Simulation summary

DFT-LDA run on GeSb₂Se₄ (R3m, #160) (remark: doubtful: the gap is so narrow that the bands may be inverted) finished: CBM effective mass = 0.15 m0